Simulation summary

* AgCu4NiBi2 (Pm): r²SCAN mean distance from the Bi site to its 12 nearest neighbours 3.090 Å